Calculated properties

When Re on Hf's site in HfZrO4 (P21) (an ordered alloy) is calculated with DD-RSH-CAM (remark: a further charge may be stable), the highest thermodynamically stable charge state is 3 e and the lowest stable defect charge state is -5 e. When an interstitial Co atom (Coᵢ) in PZO (Pbam, orthorhombic) (best-case growth conditions for incorporation, μ_Co = 0 eV with the elemental standard state as zero) is calculated with r2SCAN with HSE06 band edges (remark: a lower state may be missing; not checked against measurements), the E_form at the VBM (q = -3) is 12.92 eV and the defect formation energy at mid-gap is 1.08 eV. When Se-site P (PSe) in zinc-blende ZnSe (most favourable atomic arrangement for each defect charge) is calculated with HSE06 (remark: not checked against measurements), the ε(+1/0) − E_VBM at ΔV/V = -1.5% (hydrostatic) is 0.240 eV, the charge transition level ε(+1/0) relative to the VBM at -2% biaxial strain in the (001) plane, most favorable defect orientation is 0.284 eV and the ε(+1/0) − E_VBM for the lowest-energy orientation under [110] uniaxial stress at -1% strain is 0.316 eV. We ran r2SCAN molecular dynamics on one impact of a neutral 5 eV O atom on rearranged form of amorphous SiO2 with F (incident along the normal, aimed at a point 0.1 Å from the highest Si atom, on a line that passes 0.89 Å from F 0.8 Å above the top and 0.10 Å from Si 0.4 Å below the top, slab at 0 K) (remark: one trajectory, not a mean; a learned potential made the glass) and found that its O projectile depth at deepest penetration (from the topmost host atom, positive downward) is -0.08 angstrom, its shortest distance reached between the projectile and any fluorine atom is 1.60 angstrom, its shortest distance reached between the projectile and any oxygen atom is 1.32 angstrom and its shortest distance reached between the projectile and any silicon atom is 1.52 angstrom. We ran CCSD(T)//ωB97X-D3(BJ) on the gas-phase dissociative electron attachment e⁻ + BMe2(OtBu) → BMe(OtBu)⁻ + CH3 (remark: not checked against measurements) and found that its thermodynamic energy threshold E_thr at 0 K is 4.04 eV. We ran PBE0-D3(BJ)/SMD//B3LYP-D4 on the aqueous cleavage of the Sn-O bond of Sn(CH3)2(OH)-OSn(OH)2CH3 (a cluster model of a tin-oxo resist) by water (+3 explicit H2O, pure H2O, hydrolysis) (remark: this method missed its lab check; includes the metal's uptake of water; the metal may hold too few waters; forms with a further bridge, which can be much lower, were left out) and found that its Gibbs energy change ΔG for forming the prereaction complex from the separated reactants at 25 °C is 2.7 kJ mol⁻¹ and its relative Gibbs energy of the post-reaction complex (25 °C, separated reactants as zero) is 5.2 kJ mol⁻¹. We ran HSE06 on Si on C's site near the interface of nitrided SiO2 on the polar faces of 4H-SiC (3.1 Å into the 4H-SiC from interface 2, the C face, (000-1), of 4H-SiC against nitrided SiO2, at a site bonded to 4 Si) (remark: one site in one model; this method missed its lab check) and found that its isotropic hyperfine coupling constant A_iso of the 29Si nucleus with the most spin density, charge state -1 is -203.8 MHz. We ran r2SCAN on HSE06 geometries on K on Al's site in wurtzite AlN (P63mc) (charge -1, spin 1/2, about Cs symmetry, nucleus: Al with 4 N at 1.87 to 1.90 Å, 4.48 Å from the atom with the most spin, mean of 2 alike) (remark: the sign means little, as η is near 1) and found that its ²⁷Al CQ is -2.66 MHz.